α-Ga2O3 in R-3c, C on O's site, charge -1, 1 unpaired electron by PBEsol -> distance from C to Ga (the 2 nearest Ga) 1.92 Å, stretching force constant between C and Ga (the 2 nearest Ga) 12.5 eV/Å², distance from C to Ga (the 3rd to 4th nearest Ga) 2.04 Å, stretching force constant between C and Ga (the 3rd to 4th nearest Ga) 5.0 eV/Å²